First-principles data

TlPbOF in Pbcm by r²SCAN+rVV10 -> net magnetic moment 0.0 μB per atom
rhombohedral YCo₃ in R3̄m, #166 by revTPSS (remark: the magnetic order is undecided) -> net magnetic moment 0.9 μB per atom [experimental value: saturation moment per atom 0.38 μB (crystalline, average Co moment)]
trigonal ZrW₂N₄ in P3̄1m, #162 by r²SCAN+rVV10 -> net magnetic moment 0.0 μB per atom
BaCr2Te4 in P21/m by DFT (r2SCAN) (remark: the magnetic order is undecided) -> net magnetic moment 0.0 μB per atom
orthorhombic Ba₂Sc₂Se₅ in Pnna, #52 by DFT (r2SCAN) -> net magnetic moment 0.0 μB per atom
Cr2Mo2Te5 in P-1 by r²SCAN+rVV10 (remark: the magnetic order is undecided) -> net magnetic moment 0.7 μB per atom
rhombohedral Ba₃SeO₆ in R3̄, #148 by DFT (r2SCAN) -> net magnetic moment 0.0 μB per atom
rhombohedral Ti₂Ga₂N in R3̄m, #166 by DFT (r2SCAN) -> net magnetic moment 0.0 μB per atom
triclinic RuVF₆ in P1̄, #2 by r²SCAN+U (remark: the magnetic order is undecided) -> net magnetic moment 0.1 μB per atom
monoclinic Hf₃O₅(O₂) in P2₁/c, #14 by r²SCAN+rVV10 -> net magnetic moment 0.0 μB per atom
WFe2CoP2 in Pmn21 by revTPSS (remark: the magnetic order is undecided) -> net magnetic moment 0.4 μB per atom
tetragonal Mn₃Ge₅ in P4̄n2, #118 by DFT (r2SCAN) -> net magnetic moment 0.0 μB per atom